Simulation summary

According to DFT-r2SCAN, monoclinic TiRh2P12 (C2/c, no. 15) has an energy above hull of 30 meV/atom. At the r2SCAN + spin-orbit coupling level, tetragonal Fe2Zn (I4/mmm, no. 139) shows an orbital moments (spins along c, Fe) of 0.056 μB, an orbital moments (spins along c, Zn) of -0.002 μB, an orbital moments (spins along a, Fe) of 0.053 μB and an orbital moments (spins along a, Zn) of -0.002 μB. According to DFT-r2SCAN, the 193Ir Mössbauer spectrum of BaIr4In2Sn4 (I-42m) has a quadrupole splitting (Ir) of -1.69 mm/s, a field gradient Vzz (Ir) of -10.7 ×10²¹ V/m² and a field gradient's asymmetry (Ir) of 0.38. According to DFT-r2SCAN, tetragonal Mn3Pd12Pt (P4/mmm, no. 123) has a field gradient Vzz (Pt) of -5.53 ×10²¹ V/m² and a field gradient's asymmetry (Pt) of 0.00.